Computed values

crystal; system; method; remark; ¹⁷O quadrupolar coupling constant C_Q [MHz]; quadrupolar asymmetry
a-InGaZnO4 at a low density of 4.75 g/cm³; O atom (bonded to 2 In and 1 Ga at 1.89 to 2.15 Å), defect-free, quenched sample 6; r2SCAN; "such values missed their lab check; a learned potential made the glass"; 5.33; 0.61